Computed values

At the LDA level, a rutile TiO₂ supercell (8 formula units) containing 2 interstitial H plus 2 Ga substituting for Ti (lowest arrangement found, stress-free, space group P1, the ideal rutile cell's axes a ≤ b, single domain at 0 K and fixed strain) (remark: the same calculation in r2SCAN+rVV10 missed its lab check; undoped rutile TiO2 comes out much too soft) shows a permittivity between fields of ±1 MV/cm (along c) of 83.9, a polarization induced by 1 MV/cm (along c, in the stiffer sense) of 7.31 μC/cm², an energy density stored at 1 MV/cm (along c, in the stiffer sense) of 3.60 J/cm³, a polarization induced by 1 MV/cm (along c, in the softer sense) of 7.36 μC/cm² and an energy density stored at 1 MV/cm (along c, in the softer sense) of 3.60 J/cm³.

At the LDA level, rutile TiO₂ with 2 Ti replaced by Al and 1 oxygen vacancy in a supercell of 16 formula units (lowest arrangement found, (110) film strained 50% of the way to the lattice of MoO2, space group Cm, the ideal rutile cell's axes a ≤ b, single domain at 0 K and fixed strain) (remark: the same calculation in r2SCAN+rVV10 missed its lab check; the rutile cell can't hold a distortion that may lower it; for one orientation of the dopants; the cell is polar, so this may be a frozen ferroelectric's response; undoped rutile TiO2 comes out much too soft) shows a permittivity between fields of ±1 MV/cm (normal to the film) of 52.7, a polarization induced by 1 MV/cm (normal to the film, in the stiffer sense) of 4.56 μC/cm² and an energy density stored at 1 MV/cm (normal to the film, in the stiffer sense) of 2.24 J/cm³.

According to LDA, r-TiO₂ (rutile phase) ((001) film at -3% biaxial strain, space group P42/mnm, the ideal rutile cell's axes a ≤ b, single domain at 0 K and fixed strain) (remark: the same calculation in r2SCAN+rVV10 missed its lab check; undoped rutile TiO2 comes out much too soft) has a permittivity between fields of ±1 MV/cm (normal to the film) of 190, a polarization induced by 1 MV/cm (normal to the film) of 16.70 μC/cm² and an energy density stored at 1 MV/cm (normal to the film) of 8.09 J/cm³.

At the PBEsol level, SrHfO₃ (perovskite, 8 f.u.) with Mg-for-Hf substitution (×1) and O vacancy (×1) (lowest arrangement found, stress-free, space group P1, pseudocubic axes a ≤ b ≤ c, single domain at 0 K and fixed strain) (remark: not checked against measurements) shows a permittivity between fields of ±1 MV/cm (along b) of 29.4, a polarization induced by 1 MV/cm (along b, in the stiffer sense) of 2.51 μC/cm², an energy density stored at 1 MV/cm (along b, in the stiffer sense) of 1.25 J/cm³, a polarization induced by 1 MV/cm (along b, in the softer sense) of 2.52 μC/cm² and an energy density stored at 1 MV/cm (along b, in the softer sense) of 1.26 J/cm³.

According to PBEsol, rutile TiO2 with 1 Ba for Ti and 2 interstitial H in 8 formula units (lowest arrangement found, stress-free, space group Cm, the ideal rutile cell's axes a ≤ b, single domain at 0 K and fixed strain) (remark: the same calculation in r2SCAN+rVV10 missed its lab check; the rutile cell is partly reconstructed; undoped rutile TiO2 comes out much too soft) has a permittivity between fields of ±1 MV/cm (along b) of 38.5, a polarization induced by 1 MV/cm (along b, in the stiffer sense) of 3.27 μC/cm², an energy density stored at 1 MV/cm (along b, in the stiffer sense) of 1.62 J/cm³, a polarization induced by 1 MV/cm (along b, in the softer sense) of 3.38 μC/cm² and an energy density stored at 1 MV/cm (along b, in the softer sense) of 1.69 J/cm³.

At the r²SCAN+rVV10 with PBEsol's Born charges and ε∞ level, perovskite SrTiO₃ with 1 Sr replaced by Zn in a supercell of 4 formula units (stress-free, space group Pm, pseudocubic axes a ≤ b ≤ c, single domain at 0 K and fixed strain) (remark: this method missed its lab check; the cell is polar, so this may be a frozen ferroelectric's response; omits the quantum motion that keeps real SrTiO3 non-polar) shows a permittivity between fields of ±1 MV/cm (along b) of 87.7, a polarization induced by 1 MV/cm (along b) of 7.68 μC/cm² and an energy density stored at 1 MV/cm (along b) of 3.63 J/cm³.

According to PBEsol, anatase TiO₂ with 3 Ti replaced by Ge in a supercell of 8 formula units (one quasi-random cell, stress-free, space group P2, the ideal anatase cell's axes a ≤ b, single domain at 0 K and fixed strain) (remark: the same calculation in r2SCAN+rVV10 missed its lab check) has a permittivity between fields of ±1 MV/cm (along b) of 28.3, a polarization induced by 1 MV/cm (along b, in the stiffer sense) of 2.41 μC/cm², an energy density stored at 1 MV/cm (along b, in the stiffer sense) of 1.20 J/cm³, a polarization induced by 1 MV/cm (along b, in the softer sense) of 2.42 μC/cm² and an energy density stored at 1 MV/cm (along b, in the softer sense) of 1.21 J/cm³.

According to r²SCAN+rVV10 with PBEsol's Born charges and ε∞, (Sc + Sb)-doped rutile TiO₂ (8-f.u. cell, Ti sites substituted with 2 Sc and 2 Sb) (lowest arrangement found, stress-free, space group C2/m, the ideal rutile cell's axes a ≤ b, single domain at 0 K and fixed strain) (remark: this method missed its lab check; undoped rutile TiO2 comes out much too soft) has a permittivity between fields of ±1 MV/cm (along b) of 47.4, a polarization induced by 1 MV/cm (along b) of 4.11 μC/cm² and an energy density stored at 1 MV/cm (along b) of 2.06 J/cm³.

At the r²SCAN+rVV10 with PBEsol's Born charges and ε∞ level, BaZrO₃ with the perovskite structure ((001) film at -1% biaxial strain, space group I4/mcm, pseudocubic axes a ≤ b, single domain at 0 K and fixed strain) (remark: not checked against measurements) shows a permittivity between fields of ±1 MV/cm (normal to the film) of 50.1, a polarization induced by 1 MV/cm (normal to the film) of 4.34 μC/cm² and an energy density stored at 1 MV/cm (normal to the film) of 2.15 J/cm³.

According to r²SCAN+rVV10 with PBEsol's Born charges and ε∞, r-TiO₂ (rutile phase) ((111) film clamped to the lattice of WO2, space group C2/c, the ideal rutile cell's axes a ≤ b, single domain at 0 K and fixed strain) (remark: this method missed its lab check; undoped rutile TiO2 comes out much too soft) has a permittivity between fields of ±1 MV/cm (normal to the film) of 95.8, a polarization induced by 1 MV/cm (normal to the film) of 8.39 μC/cm² and an energy density stored at 1 MV/cm (normal to the film) of 4.14 J/cm³.

At the PBEsol level, perovskite SrTiO₃ with 1 Sr replaced by Ba in a supercell of 4 formula units ((001) film at -3% biaxial strain, space group Cmm2, pseudocubic axes a ≤ b, single domain at 0 K and fixed strain) (remark: the same calculation in r2SCAN+rVV10 missed its lab check; for one orientation of the dopants; the cell is polar, so this may be a frozen ferroelectric's response; omits the quantum motion that keeps real SrTiO3 non-polar) shows a permittivity between fields of ±1 MV/cm (normal to the film) of 36.3, a polarization induced by 1 MV/cm (normal to the film, in the stiffer sense) of 3.08 μC/cm² and an energy density stored at 1 MV/cm (normal to the film, in the stiffer sense) of 1.54 J/cm³.

According to LDA, anatase-type TiO₂ containing 2 oxygen vacancies and 4 Ti-site La for every 8 formula units (lowest arrangement found, stress-free, space group P21/c, the ideal anatase cell's axes a ≤ b, single domain at 0 K and fixed strain) (remark: the same calculation in r2SCAN+rVV10 missed its lab check; the anatase cell is probably only metastable; the anatase cell is partly reconstructed) has a permittivity between fields of ±1 MV/cm (along b) of 15.2, a polarization induced by 1 MV/cm (along b) of 1.25 μC/cm² and an energy density stored at 1 MV/cm (along b) of 0.62 J/cm³.